Relaxed structures from a DFT study of Ni(CH2CHCH2)Cp adsorbed on Si-terminated NiSi2(111) precovered with 15.6 Ni per nm²

They can include metastable forms and reference structures, such as a clean host or a free molecule. Learned potentials proposed many of the starting structures, and made any amorphous part.

A slab (C8H10Ni55Si72), relaxed in rev-vdW-DF2 with the first 54 atoms held:
145
Lattice="11.5344 0 0 -5.7672 9.9891 0 0 0 30" pbc="T T F"
Si 0 2.22 6
Si 3.845 2.22 6
Si 7.69 2.22 6
Si -1.922 5.55 6
Si 1.922 5.55 6
Si 5.767 5.55 6
Si -3.845 8.879 6
Si 0 8.879 6
Si 3.845 8.879 6
Ni 1.922 1.11 6.785
Ni 5.767 1.11 6.785
Ni 9.612 1.11 6.785
Ni 0 4.44 6.785
Ni 3.845 4.44 6.785
Ni 7.69 4.44 6.785
Ni -1.922 7.769 6.785
Ni 1.922 7.769 6.785
Ni 5.767 7.769 6.785
Si 0 0 7.57
Si 3.845 0 7.57
Si 7.69 0 7.57
Si -1.922 3.33 7.57
Si 1.922 3.33 7.57
Si 5.767 3.33 7.57
Si -3.845 6.659 7.57
Si 0 6.659 7.57
Si 3.845 6.659 7.57
Si 1.922 1.11 9.139
Si 5.767 1.11 9.139
Si 9.612 1.11 9.139
Si 0 4.44 9.139
Si 3.845 4.44 9.139
Si 7.69 4.44 9.139
Si -1.922 7.769 9.139
Si 1.922 7.769 9.139
Si 5.767 7.769 9.139
Ni 0 0 9.924
Ni 3.845 0 9.924
Ni 7.69 0 9.924
Ni -1.922 3.33 9.924
Ni 1.922 3.33 9.924
Ni 5.767 3.33 9.924
Ni -3.845 6.659 9.924
Ni 0 6.659 9.924
Ni 3.845 6.659 9.924
Si 0 2.22 10.709
Si 3.845 2.22 10.709
Si 7.69 2.22 10.709
Si -1.922 5.55 10.709
Si 1.922 5.55 10.709
Si 5.767 5.55 10.709
Si -3.845 8.879 10.709
Si 0 8.879 10.709
Si 3.845 8.879 10.709
Si -1.912 3.322 12.285
Si 1.937 3.327 12.283
Si 5.768 3.322 12.284
Si -3.833 6.654 12.279
Si 0.015 6.655 12.279
Si 3.854 6.651 12.284
Si -5.751 9.98 12.286
Si -1.91 9.984 12.297
Si 1.927 9.975 12.285
Ni 0.023 2.214 13.037
Ni 7.685 2.204 13.034
Ni 5.777 5.542 13.037
Ni -1.906 5.553 13.03
Ni -3.836 8.863 13.05
Ni 3.853 8.872 13.034
Ni 3.85 2.226 13.059
Ni 1.932 5.544 13.054
Ni 0.015 8.864 13.056
Si 1.949 1.087 13.938
Si 5.749 1.091 13.939
Si 9.624 1.117 13.893
Si 0.001 4.43 13.935
Si 7.712 4.429 13.894
Si 5.775 7.758 13.946
Si 3.855 4.44 13.968
Si -1.909 7.777 13.968
Si 1.934 7.76 13.964
Si 0.066 2.192 15.375
Si 3.832 2.237 15.443
Si 7.647 2.182 15.369
Si 1.901 5.518 15.382
Si 5.817 5.522 15.367
Si -1.91 5.591 15.359
Si -3.845 8.845 15.417
Si 0.023 8.862 15.424
Si 3.85 8.911 15.356
Ni 9.625 1.171 16.126
Ni 7.754 4.396 16.128
Ni 1.97 1.045 16.187
Ni 5.727 1.085 16.185
Ni -0.036 4.402 16.195
Ni 3.869 4.474 16.231
Ni 1.971 7.744 16.23
Ni 5.757 7.743 16.203
Ni -1.909 7.804 16.245
Ni 3.864 8.941 17.545
Ni 0.084 2.195 17.583
Ni 7.636 2.183 17.586
Ni 1.887 5.503 17.585
Ni 5.815 5.488 17.573
Ni -1.894 5.587 17.552
Si 3.857 6.657 17.643
Ni 3.815 2.296 17.691
Ni -3.827 8.821 17.661
Ni 0.041 8.831 17.659
Si 9.608 3.295 17.799
Si -1.912 9.96 18.125
Si -3.823 6.635 18.182
Si -5.731 9.961 18.17
Si 1.927 9.97 18.211
Si 5.732 3.335 18.281
Si 0.055 6.659 18.305
Si 1.93 3.368 18.482
Ni 9.634 1.142 18.643
Ni 7.737 4.402 18.639
Ni 1.945 1.094 18.741
Ni 5.749 1.092 18.723
Ni 5.687 7.674 18.737
Ni -0.11 4.342 18.759
Ni 3.822 4.642 18.933
Ni -1.863 7.681 18.909
Ni 2.132 7.745 18.864
Ni 1.317 5.68 20.048
H -1.269 4.369 20.281
C 4.578 7.066 20.367
H 5.618 7.471 20.552
C 3.408 7.891 20.586
H 3.475 8.973 20.693
C 4.249 5.711 20.782
C -1.274 7.173 20.764
C -0.378 4.725 20.864
H 5.012 4.976 21.051
H -0.931 8.148 21.144
C -0.354 6.088 21.237
H -2.294 6.977 21.151
C 2.41 7.084 21.238
C 2.944 5.751 21.389
H -0.003 3.974 21.566
H 1.63 7.534 21.846
H 2.582 4.988 22.081
H 0.097 6.288 22.22

A slab (C8H10Ni55Si72), relaxed in rev-vdW-DF2 with the first 54 atoms held:
145
Lattice="11.5344 0 0 -5.7672 9.9891 0 0 0 30" pbc="T T F"
Si 0 2.22 6
Si 3.845 2.22 6
Si 7.69 2.22 6
Si -1.922 5.55 6
Si 1.922 5.55 6
Si 5.767 5.55 6
Si -3.845 8.879 6
Si 0 8.879 6
Si 3.845 8.879 6
Ni 1.922 1.11 6.785
Ni 5.767 1.11 6.785
Ni 9.612 1.11 6.785
Ni 0 4.44 6.785
Ni 3.845 4.44 6.785
Ni 7.69 4.44 6.785
Ni -1.922 7.769 6.785
Ni 1.922 7.769 6.785
Ni 5.767 7.769 6.785
Si 0 0 7.57
Si 3.845 0 7.57
Si 7.69 0 7.57
Si -1.922 3.33 7.57
Si 1.922 3.33 7.57
Si 5.767 3.33 7.57
Si -3.845 6.659 7.57
Si 0 6.659 7.57
Si 3.845 6.659 7.57
Si 1.922 1.11 9.139
Si 5.767 1.11 9.139
Si 9.612 1.11 9.139
Si 0 4.44 9.139
Si 3.845 4.44 9.139
Si 7.69 4.44 9.139
Si -1.922 7.769 9.139
Si 1.922 7.769 9.139
Si 5.767 7.769 9.139
Ni 0 0 9.924
Ni 3.845 0 9.924
Ni 7.69 0 9.924
Ni -1.922 3.33 9.924
Ni 1.922 3.33 9.924
Ni 5.767 3.33 9.924
Ni -3.845 6.659 9.924
Ni 0 6.659 9.924
Ni 3.845 6.659 9.924
Si 0 2.22 10.709
Si 3.845 2.22 10.709
Si 7.69 2.22 10.709
Si -1.922 5.55 10.709
Si 1.922 5.55 10.709
Si 5.767 5.55 10.709
Si -3.845 8.879 10.709
Si 0 8.879 10.709
Si 3.845 8.879 10.709
Si -1.911 3.319 12.287
Si 1.938 3.324 12.28
Si 5.77 3.317 12.286
Si -3.833 6.657 12.273
Si 0.017 6.657 12.279
Si 3.856 6.655 12.28
Si -5.749 9.985 12.291
Si -1.907 9.983 12.295
Si 1.93 9.974 12.284
Ni 0.024 2.221 13.044
Ni 7.69 2.197 13.036
Ni 1.94 5.543 13.043
Ni 5.779 5.547 13.029
Ni -1.912 5.557 13.028
Ni 3.854 8.873 13.04
Ni 3.847 2.221 13.06
Ni -3.827 8.863 13.053
Ni 0.017 8.865 13.062
Si 5.75 1.099 13.941
Si 9.637 1.12 13.909
Si 0.004 4.437 13.93
Si 7.703 4.42 13.882
Si 5.777 7.767 13.94
Si 1.938 1.091 13.95
Si 3.866 4.432 13.957
Si -1.902 7.778 13.983
Si 1.934 7.756 13.964
Si 5.819 5.537 15.35
Si -1.934 5.567 15.336
Si 0.063 2.227 15.407
Si 3.815 2.225 15.445
Si 7.67 2.165 15.379
Si 1.929 5.498 15.357
Si -3.827 8.846 15.411
Si 0.03 8.883 15.426
Si 3.843 8.918 15.362
Ni 9.655 1.167 16.148
Ni 7.721 4.375 16.114
Ni 1.937 1.047 16.203
Ni 5.726 1.108 16.189
Ni -0.032 4.45 16.191
Ni 3.914 4.455 16.221
Ni 1.96 7.717 16.23
Ni 5.757 7.766 16.195
Ni -1.884 7.785 16.27
Ni -1.945 5.547 17.513
Ni 1.935 5.454 17.543
Ni 7.664 2.159 17.598
Ni 0.092 2.281 17.641
Ni 5.825 5.52 17.553
Si 3.865 6.661 17.624
Ni -3.832 8.835 17.641
Ni 3.838 8.937 17.556
Ni 3.779 2.287 17.696
Ni 0.059 8.862 17.66
Si 9.612 3.301 17.948
Si 0.051 6.649 17.947
Si 0.031 0.008 18.099
Si 5.736 3.32 18.148
Si -3.821 6.654 18.186
Si -1.91 9.957 18.156
Si 1.935 9.947 18.33
Si 1.924 3.372 18.622
Ni 7.709 4.404 18.627
Ni 5.749 1.101 18.726
Ni 9.648 1.126 18.671
Ni 5.676 7.714 18.719
Ni 1.934 1.091 18.756
Ni -0.126 4.517 18.794
Ni 3.897 4.632 18.908
Ni 2.1 7.647 18.871
Ni -1.865 7.68 18.889
Ni 1.699 5.313 19.994
C 4.605 7.095 20.34
H 5.551 7.683 20.544
C -0.465 5.433 20.601
C 4.547 5.679 20.661
C -0.949 6.84 20.686
C 3.315 7.683 20.674
H -1.268 4.708 20.818
H 5.445 5.087 20.845
C -2.279 7.235 20.855
H -0.18 7.598 20.875
H 3.206 8.748 20.884
H -3.059 6.478 20.976
C 3.277 5.425 21.302
C 2.528 6.664 21.32
H -2.505 8.223 21.265
H 0.314 5.245 21.389
H 3.103 4.564 21.95
H 1.706 6.897 21.999

A slab (C8H10Ni55Si72), relaxed in rev-vdW-DF2 with the first 54 atoms held:
145
Lattice="11.5344 0 0 -5.7672 9.9891 0 0 0 30" pbc="T T F"
Si 0 2.22 6
Si 3.845 2.22 6
Si 7.69 2.22 6
Si -1.922 5.55 6
Si 1.922 5.55 6
Si 5.767 5.55 6
Si -3.845 8.879 6
Si 0 8.879 6
Si 3.845 8.879 6
Ni 1.922 1.11 6.785
Ni 5.767 1.11 6.785
Ni 9.612 1.11 6.785
Ni 0 4.44 6.785
Ni 3.845 4.44 6.785
Ni 7.69 4.44 6.785
Ni -1.922 7.769 6.785
Ni 1.922 7.769 6.785
Ni 5.767 7.769 6.785
Si 0 0 7.57
Si 3.845 0 7.57
Si 7.69 0 7.57
Si -1.922 3.33 7.57
Si 1.922 3.33 7.57
Si 5.767 3.33 7.57
Si -3.845 6.659 7.57
Si 0 6.659 7.57
Si 3.845 6.659 7.57
Si 1.922 1.11 9.139
Si 5.767 1.11 9.139
Si 9.612 1.11 9.139
Si 0 4.44 9.139
Si 3.845 4.44 9.139
Si 7.69 4.44 9.139
Si -1.922 7.769 9.139
Si 1.922 7.769 9.139
Si 5.767 7.769 9.139
Ni 0 0 9.924
Ni 3.845 0 9.924
Ni 7.69 0 9.924
Ni -1.922 3.33 9.924
Ni 1.922 3.33 9.924
Ni 5.767 3.33 9.924
Ni -3.845 6.659 9.924
Ni 0 6.659 9.924
Ni 3.845 6.659 9.924
Si 0 2.22 10.709
Si 3.845 2.22 10.709
Si 7.69 2.22 10.709
Si -1.922 5.55 10.709
Si 1.922 5.55 10.709
Si 5.767 5.55 10.709
Si -3.845 8.879 10.709
Si 0 8.879 10.709
Si 3.845 8.879 10.709
Si -1.909 3.324 12.287
Si 1.938 3.321 12.28
Si 5.783 3.323 12.285
Si -3.836 6.657 12.282
Si 0.014 6.656 12.284
Si 3.857 6.658 12.287
Si -5.759 9.974 12.286
Si -1.909 9.973 12.298
Si 1.936 9.977 12.287
Ni 0.018 2.206 13.027
Ni 3.86 2.217 13.037
Ni 7.703 2.206 13.035
Ni 1.933 5.541 13.03
Ni 5.781 5.548 13.036
Ni -1.913 5.558 13.034
Ni -3.847 8.863 13.054
Ni 0.025 8.863 13.053
Ni 3.855 8.874 13.064
Si 1.946 1.091 13.92
Si 5.775 1.091 13.924
Si 9.627 1.112 13.938
Si -0.001 4.427 13.892
Si 3.858 4.441 13.931
Si 7.709 4.425 13.9
Si -1.911 7.79 13.94
Si 1.942 7.754 13.966
Si 5.768 7.76 13.978
Si 0.048 2.18 15.362
Si 3.863 2.236 15.384
Si 7.683 2.17 15.384
Si 1.899 5.521 15.354
Si 5.817 5.527 15.368
Si -1.912 5.603 15.374
Si -3.868 8.863 15.426
Si 0.05 8.865 15.431
Si 3.853 8.91 15.411
Ni -0.044 4.399 16.123
Ni 7.758 4.394 16.131
Ni 1.985 1.088 16.162
Ni 5.747 1.089 16.167
Ni 9.649 1.138 16.201
Ni 3.864 4.463 16.182
Ni 1.98 7.722 16.233
Ni -1.906 7.825 16.186
Ni 5.733 7.738 16.251
Ni 7.693 2.143 17.601
Ni 0.058 2.174 17.568
Ni 3.864 2.245 17.603
Ni 1.881 5.506 17.55
Ni 5.828 5.529 17.569
Ni -1.905 5.613 17.588
Ni 3.842 8.951 17.635
Si 3.854 6.657 17.658
Ni 0.105 8.844 17.674
Ni -3.904 8.851 17.663
Si -1.899 3.35 17.815
Si -1.899 9.969 18.07
Si 1.943 3.307 18.168
Si 5.793 3.313 18.186
Si 7.677 6.676 18.24
Si 0.035 6.664 18.256
Si 5.758 9.958 18.356
Si 1.957 9.946 18.456
Ni -0.006 4.416 18.648
Ni 7.741 4.415 18.631
Ni 1.953 1.088 18.706
Ni 5.766 1.096 18.705
Ni 3.853 4.532 18.707
Ni -1.912 7.786 18.732
Ni 9.703 1.267 18.844
Ni 2.095 7.582 18.927
Ni 5.613 7.681 18.955
Ni 3.461 9.285 20.113
C 3.951 5.699 20.348
H 3.835 4.597 20.564
C 5.227 6.37 20.582
C 9.884 2.023 20.708
H 9.138 2.827 20.691
H 6.17 5.828 20.654
H -0.629 2.393 20.849
C 2.899 6.606 20.76
H 1.907 6.245 21.045
H 7.411 1.003 21.065
C 4.966 7.631 21.183
C 3.53 7.748 21.392
C 8.193 0.391 21.527
C 9.519 0.857 21.476
H 5.716 8.235 21.692
H 10.283 0.395 22.113
H 3.128 8.162 22.316
H 2.076 9.74 22.335

A slab (C8H10Ni55Si72), relaxed in rev-vdW-DF2 with the first 54 atoms held:
145
Lattice="11.5344 0 0 -5.7672 9.9891 0 0 0 30" pbc="T T F"
Si 0 2.22 6
Si 3.845 2.22 6
Si 7.69 2.22 6
Si -1.922 5.55 6
Si 1.922 5.55 6
Si 5.767 5.55 6
Si -3.845 8.879 6
Si 0 8.879 6
Si 3.845 8.879 6
Ni 1.922 1.11 6.785
Ni 5.767 1.11 6.785
Ni 9.612 1.11 6.785
Ni 0 4.44 6.785
Ni 3.845 4.44 6.785
Ni 7.69 4.44 6.785
Ni -1.922 7.769 6.785
Ni 1.922 7.769 6.785
Ni 5.767 7.769 6.785
Si 0 0 7.57
Si 3.845 0 7.57
Si 7.69 0 7.57
Si -1.922 3.33 7.57
Si 1.922 3.33 7.57
Si 5.767 3.33 7.57
Si -3.845 6.659 7.57
Si 0 6.659 7.57
Si 3.845 6.659 7.57
Si 1.922 1.11 9.139
Si 5.767 1.11 9.139
Si 9.612 1.11 9.139
Si 0 4.44 9.139
Si 3.845 4.44 9.139
Si 7.69 4.44 9.139
Si -1.922 7.769 9.139
Si 1.922 7.769 9.139
Si 5.767 7.769 9.139
Ni 0 0 9.924
Ni 3.845 0 9.924
Ni 7.69 0 9.924
Ni -1.922 3.33 9.924
Ni 1.922 3.33 9.924
Ni 5.767 3.33 9.924
Ni -3.845 6.659 9.924
Ni 0 6.659 9.924
Ni 3.845 6.659 9.924
Si 0 2.22 10.709
Si 3.845 2.22 10.709
Si 7.69 2.22 10.709
Si -1.922 5.55 10.709
Si 1.922 5.55 10.709
Si 5.767 5.55 10.709
Si -3.845 8.879 10.709
Si 0 8.879 10.709
Si 3.845 8.879 10.709
Si -1.913 3.32 12.284
Si 1.936 3.321 12.285
Si 5.775 3.323 12.281
Si 3.861 6.648 12.28
Si -3.837 6.654 12.296
Si 0.014 6.654 12.286
Si -5.751 9.976 12.284
Si -1.913 9.983 12.28
Si 1.937 9.979 12.288
Ni 0.006 2.206 13.037
Ni 3.859 2.209 13.049
Ni 7.696 2.217 13.038
Ni -1.905 5.536 13.038
Ni 1.944 5.547 13.036
Ni 0.004 8.876 13.041
Ni 3.869 8.86 13.037
Ni 5.766 5.537 13.05
Ni -3.829 8.883 13.051
Si 9.608 1.088 13.908
Si 0.028 4.428 13.91
Si 7.692 4.447 13.922
Si -1.921 7.756 13.926
Si 1.93 7.777 13.911
Si 5.802 7.751 13.938
Si 1.928 1.111 13.954
Si 5.79 1.098 13.955
Si 3.85 4.426 13.967
Si -0.044 2.193 15.37
Si 3.888 2.178 15.367
Si 7.707 2.257 15.379
Si -1.881 5.513 15.387
Si 5.744 5.524 15.417
Si 1.955 5.588 15.373
Si 3.905 8.828 15.384
Si -3.812 8.904 15.42
Si -0.038 8.86 15.389
Ni 9.576 1.05 16.145
Ni 0.067 4.418 16.148
Ni 1.929 7.82 16.147
Ni 5.849 1.08 16.224
Ni 1.904 1.153 16.216
Ni 3.816 4.387 16.24
Ni 7.706 4.481 16.165
Ni -1.941 7.712 16.172
Ni 5.851 7.732 16.183
Ni -0.045 2.19 17.58
Ni 3.896 2.158 17.55
Ni 7.707 2.272 17.588
Ni -1.898 5.519 17.612
Ni 1.956 5.597 17.585
Ni 3.904 8.825 17.603
Ni -0.053 8.878 17.606
Si 1.93 3.325 17.733
Ni 5.712 5.497 17.652
Ni -3.801 8.953 17.657
Si 1.951 9.978 17.881
Si -3.846 6.663 18.039
Si 0.03 0.001 18.22
Si 0.011 6.661 18.192
Si -1.915 3.317 18.306
Si 5.739 3.306 18.281
Si 3.856 6.609 18.333
Si 3.861 0.025 18.464
Ni 9.595 1.073 18.691
Ni 0.051 4.416 18.656
Ni 7.682 4.459 18.717
Ni -1.931 7.749 18.724
Ni 5.802 7.749 18.725
Ni 1.93 7.804 18.681
Ni 5.887 1.083 18.823
Ni 1.928 1.239 18.858
Ni 3.712 4.325 18.926
Ni 4.04 1.906 20.033
H 6.648 0.658 20.418
H 1.251 2.281 20.413
H 1.869 4.852 20.565
C 2.891 4.507 20.776
C 5.838 1.259 20.942
C 2.21 2.052 20.942
C 3.014 3.173 21.309
H 3.48 5.267 21.303
H 6.997 3.151 21.377
H -1.216 9.499 21.586
H 2.135 1.226 21.653
C 6.317 2.382 21.741
C 4.966 0.489 21.825
H 3.692 3.043 22.162
C 5.766 2.285 23.01
C 4.94 1.122 23.066
H 5.924 2.988 23.827
H 4.386 0.782 23.941
